A surface Ni atom (bonded to 6 Al and 4 Ni, and to Al of the adsorbate; 0.2 Å below the adsorbate-free surface's top heavy atom; one of 2 alike) beside intact adsorbed AlMe3 on clean (110)-oriented NiAl surface (at a coverage of 1.08/nm²) was studied in r²SCAN ΔSCF on r²SCAN+rVV10 geometries (remark: its lab check passed, but had no case like this), where its Ni 2p3/2 core-electron binding energy (CEBE) from EF on a scale anchored to one measured line equals 852.58 eV, its EB(Ni 2p3/2) − EB(substrate Ni 2p3/2) equals -0.29 eV, its Ni 2p3/2 initial-state shift vs. the substrate line equals -0.28 eV and its final-state contribution to the Ni 2p3/2 core-level shift relative to the substrate peak equals -0.01 eV.
Within PBEsol ΔSCF on r²SCAN+rVV10 geometries, a surface Ni atom (bonded to 4 Si, and to C and Ga of the adsorbate; 0.4 Å above the adsorbate-free surface's top heavy atom) beside intact adsorbed GaEt3 on clean (010)-oriented NiSi surface (Pnma convention, b shorter than a and c) (at a coverage of 0.89/nm²) (remark: its lab check passed, but had no case like this; the thin slab distorts; the surface is metastable, as it has a lower form; partly dissociated, with a bond stretched by over 18%; its calibration, in a metal, may not carry over; at best metastable, as a reacted form is lower) is found to have a Ni 2p3/2 core-electron binding energy (CEBE) from EF on a scale anchored to one measured line of 853.15 eV.